DFT results

Crystal & System & Theory & Remark & Result \\
\hline
F-terminated Ge(110) (one F per surface Ge atom) & etch step (*Ge)GeF3 + *Ge-F → *Ge + *Ge + GeF4(g) (GeF4 leaving, with a neighbour's F; once the site has reacted with 2 F2), supercell cross-section 1.36 nm² & rev-vdW-DF2//r2SCAN+rVV10 & r2SCAN+rVV10 missed its lab check on barriers & activation energy E_a 0.78 eV \\
hydroxylated α-cristobalite SiO2(101) with 4.9 single silanols per nm² & reaction O-V(NMe2)3* → O-VH(NMe2)2* + MeN=CH2 (β-hydride elimination; following O-H* + V(NMe2)4 → O-V(NMe2)3* + HNMe2; the grafted V is bonded to one O of the surface), periodic surface cell, 1.63 nm² & r2SCAN+rVV10 & not checked against measurements; the reference surface isn't in its lowest form & activation energy from the start of the reaction path 2.22 eV; reverse barrier from the adsorbed products 0.67 eV; overall kinetic barrier for reaction and desorption (largest cumulative climb between any state and a later one) 2.47 eV \\